amorphous oxide of Ga and Zn in the atomic ratio 2:1, Ga atom (bonded to 4 O at 1.81 to 1.87 Å) (the 3rd highest in coupling of 4 such), quenched sample no. 6, free of defects
functional: LAK on r²SCAN geometries
remark: such values missed their lab check; a learned potential made the glass
⁷¹Ga quadrupole coupling constant (C_Q): -13.6 MHz

non-crystalline In–Ga–Zn oxide with [In]:[Ga]:[Zn] = 3:2:1, Ga atom (bonded to 4 O; to 5 O without the defect; 2.38 Å from the defect) at an O vacancy with two H 2.1 and 4.1 Å away (charge +2; as one H on metal and a hydroxyl; the missing O was bonded to 1 In and 2 Ga; the metals nearest to the vacant site are Ga at 2.4 Å, In at 2.5 Å, Ga at 2.6 Å, In at 3.2 Å and In at 3.3 Å)
functional: r²SCAN
remark: such values missed their lab check; a learned potential made the glass
⁷¹Ga quadrupole coupling constant (C_Q): 20.9 MHz
electric-field-gradient (EFG) asymmetry η: 0.73

amorphous oxide of In and Ga in the atomic ratio 1:2, Ga atom (bonded to 4 O; to 5 O without the defect; 2.22 Å from the defect) at an O vacancy (charge +2; the missing O was bonded to 2 In and 1 Ga; nearest metals Ga at 2.2 Å, In at 2.5 Å, Ga at 2.5 Å, In at 2.9 Å and In at 3.5 Å)
functional: LAK on r²SCAN geometries
remark: such values missed their lab check; a learned potential made the glass
⁷¹Ga quadrupole coupling constant (C_Q): 20.5 MHz

amorphous In-Ga-Zn oxide (In:Ga:Zn = 2:3:1), Ga atom (bonded to 4 O; 3.60 Å from the defect) at interstitial H (charge -1; as H on metal; nearest metals In at 1.7 Å, In at 3.0 Å, Ga at 3.1 Å, Ga at 3.3 Å and Ga at 3.6 Å)
functional: LAK on r²SCAN geometries
remark: such values missed their lab check; a learned potential made the glass; usually not the lowest form at this charge
⁷¹Ga quadrupole coupling constant (C_Q): -7.9 MHz

amorphous oxide of Ga and Zn in the atomic ratio 5:1, Ga atom (bonded to 5 O; 3.61 Å from the defect) at interstitial H (charge +1; as a hydroxyl; nearest metals Ga at 2.4 Å, Ga at 2.4 Å, Ga at 2.8 Å, Ga at 3.0 Å and Ga at 3.1 Å)
functional: HSE06 on r²SCAN geometries
remark: such values missed their lab check; a learned potential made the glass
⁷¹Ga quadrupole coupling constant (C_Q): 21.7 MHz

amorphous oxide of In and Ga in the atomic ratio 1:1, Ga atom (bonded to 4 O; 2.72 Å from the defect) at interstitial H (charge +1; as a hydroxyl; nearest metals In at 2.5 Å, Ga at 2.5 Å, Ga at 2.7 Å, Ga at 3.1 Å and Ga at 3.1 Å)
functional: HSE06 on r²SCAN geometries
remark: such values missed their lab check; a learned potential made the glass; includes a lasting rearrangement of the glass
⁷¹Ga quadrupole coupling constant (C_Q): 16.9 MHz

amorphous InGaZnO4 quenched at 3 K/ps, Ga atom (bonded to 4 O; to 5 O without the defect; 2.27 Å from the defect) at an O vacancy with one H 3.4 Å away (charge -1; as H on metal; the missing O was bonded to 2 Ga and 2 Zn; the metals nearest to the vacant site are Zn at 1.3 Å, Zn at 1.6 Å, Ga at 2.3 Å, In at 2.8 Å and Ga at 3.2 Å)
functional: HSE06 on r²SCAN geometries
remark: such values missed their lab check; a learned potential made the glass; it may ionize in a larger cell; metals trap two of the electrons, and in HSE06 such forms are almost never as stable as charge +1
⁷¹Ga quadrupole coupling constant (C_Q): 20.3 MHz

amorphous oxide of In and Ga in the atomic ratio 1:5, Ga atom (bonded to 4 O; 3.25 Å from the defect) at interstitial H (charge -1; as H on metal; nearest metals Ga at 1.5 Å, Ga at 2.2 Å, Ga at 2.6 Å, Ga at 3.2 Å and Ga at 3.3 Å)
functional: r²SCAN
remark: such values missed their lab check; a learned potential made the glass; usually not the lowest form at this charge
⁷¹Ga quadrupole coupling constant (C_Q): 21.8 MHz
electric-field-gradient (EFG) asymmetry η: 0.63

non-crystalline In–Ga–Zn oxide with [In]:[Ga]:[Zn] = 1:2:1, Ga atom (bonded to 4 O; 3.89 Å from the defect) at an O vacancy (charge +2; the missing O was bonded to 1 In, 1 Ga and 2 Zn; nearest metals Ga at 2.5 Å, In at 2.6 Å, Zn at 2.6 Å, Zn at 3.4 Å and Ga at 3.5 Å)
functional: LAK on r²SCAN geometries
remark: such values missed their lab check; a learned potential made the glass
⁷¹Ga quadrupole coupling constant (C_Q): -18.1 MHz

amorphous oxide of Ga and Zn in the atomic ratio 1:1, Ga atom (bonded to 4 O; to 5 O without the defect; 2.09 Å from the defect) at an O vacancy (charge +2; the missing O was bonded to 2 Ga and 1 Zn; nearest metals Ga at 2.0 Å, Ga at 2.1 Å, Zn at 2.1 Å, Ga at 2.2 Å and Ga at 3.2 Å)
functional: r²SCAN
remark: such values missed their lab check; a learned potential made the glass; includes a lasting rearrangement of the glass
⁷¹Ga quadrupole coupling constant (C_Q): -16.7 MHz
electric-field-gradient (EFG) asymmetry η: 0.84

amorphous Ga2O3, Ga atom (bonded to 5 O at 1.87 to 2.02 Å), defect-free, quenched sample 5
functional: r²SCAN with semicore states
remark: such values missed their lab check; a learned potential made the glass
⁷¹Ga quadrupole coupling constant (C_Q): 12.3 MHz

non-crystalline In–Ga–Zn oxide with [In]:[Ga]:[Zn] = 1:3:2, Ga atom (bonded to 6 O; to 5 O without the defect; 2.40 Å from the defect) at interstitial H (charge -1; as a hydroxyl; nearest metals Ga at 2.4 Å, Zn at 2.5 Å, In at 2.6 Å, Zn at 2.8 Å and Zn at 2.8 Å)
functional: LAK on r²SCAN geometries
remark: such values missed their lab check; a learned potential made the glass; metals trap two of the electrons, and in HSE06 such forms are almost never as stable as charge +1
⁷¹Ga quadrupole coupling constant (C_Q): -13.0 MHz

amorphous oxide of Ga and Zn in the atomic ratio 1:2, Ga atom (bonded to 4 O at 1.81 to 1.88 Å), quenched sample no. 5, free of defects
functional: r²SCAN with semicore states
remark: such values missed their lab check; a learned potential made the glass
⁷¹Ga quadrupole coupling constant (C_Q): -12.5 MHz

non-crystalline In–Ga–Zn oxide with [In]:[Ga]:[Zn] = 1:4:1, Ga atom (bonded to 4 O; 3.58 Å from the defect) at an O vacancy holding one H (charge +1; as H on metal; the missing O was bonded to 3 Ga; nearest metals Ga at 1.7 Å, Ga at 1.9 Å, Ga at 2.4 Å, Ga at 3.6 Å and Ga at 3.8 Å)
functional: LAK on r²SCAN geometries
remark: such values missed their lab check; a learned potential made the glass
⁷¹Ga quadrupole coupling constant (C_Q): -22.7 MHz

non-crystalline In–Ga–Zn oxide with [In]:[Ga]:[Zn] = 4:1:1, Ga atom (bonded to 4 O; 2.94 Å from the defect) at interstitial H (charge -1; as H on metal; nearest metals Zn at 1.6 Å, In at 2.4 Å, Ga at 2.9 Å, In at 3.0 Å and In at 3.0 Å)
functional: r²SCAN
remark: such values missed their lab check; a learned potential made the glass; usually not the lowest form at this charge
⁷¹Ga quadrupole coupling constant (C_Q): 32.3 MHz
electric-field-gradient (EFG) asymmetry η: 0.32

non-crystalline In–Ga–Zn oxide with [In]:[Ga]:[Zn] = 1:3:6, Ga atom (bonded to 4 O at 1.82 to 1.88 Å), quenched sample no. 8, free of defects
functional: r²SCAN with semicore states
remark: such values missed their lab check; a learned potential made the glass
⁷¹Ga quadrupole coupling constant (C_Q): 7.1 MHz

amorphous oxide of In and Ga in the atomic ratio 3:1, Ga atom (bonded to 5 O; 3.04 Å from the defect) at an O vacancy with one H 2.6 Å away (charge -1; as H on metal; the missing O was bonded to 3 In; the metals nearest to the vacant site are In at 1.6 Å, In at 2.2 Å, In at 2.5 Å, In at 2.8 Å and Ga at 3.0 Å)
functional: LAK on r²SCAN geometries
remark: such values missed their lab check; a learned potential made the glass; it may ionize in a larger cell; metals trap two of the electrons, and in HSE06 such forms are almost never as stable as charge +1
⁷¹Ga quadrupole coupling constant (C_Q): 22.8 MHz

amorphous oxide of In and Ga in the atomic ratio 2:1, Ga atom (bonded to 4 O at 1.88 to 1.93 Å), quenched sample no. 8, free of defects
functional: r²SCAN with semicore states
remark: such values missed their lab check; a learned potential made the glass
⁷¹Ga quadrupole coupling constant (C_Q): -18.0 MHz

non-crystalline In–Ga–Zn oxide with [In]:[Ga]:[Zn] = 1:1:4, Ga atom (bonded to 4 O; 3.71 Å from the defect) at an O vacancy (charge 0; the missing O was bonded to 1 Ga and 2 Zn; nearest metals Ga at 1.5 Å, Zn at 1.7 Å, Zn at 2.2 Å, Zn at 3.1 Å and Zn at 3.2 Å)
functional: HSE06 on r²SCAN geometries
remark: such values missed their lab check; a learned potential made the glass
⁷¹Ga quadrupole coupling constant (C_Q): 15.2 MHz

non-crystalline In–Ga–Zn oxide with [In]:[Ga]:[Zn] = 2:1:1, Ga atom (bonded to 4 O; to 5 O without the defect; 3.07 Å from the defect) at an O vacancy holding two H (charge 0; as two H on metals; the missing O was bonded to 1 In, 2 Ga and 1 Zn; nearest metals Ga at 1.7 Å, Zn at 1.8 Å, In at 2.2 Å, Ga at 3.1 Å and In at 3.7 Å)
functional: r²SCAN
remark: such values missed their lab check; a learned potential made the glass
⁷¹Ga quadrupole coupling constant (C_Q): 20.6 MHz
electric-field-gradient (EFG) asymmetry η: 0.61